Simulation summary

SrSc$_5$In$_3$ (P6$_3$/mcm, no. 193) by r²SCAN -> elastic constant (C11) 115 GPa, elastic constant (C12) 45.9 GPa, elastic constant (C13) 26.9 GPa, elastic constant (C33) 97.7 GPa, elastic constant (C44) 39.3 GPa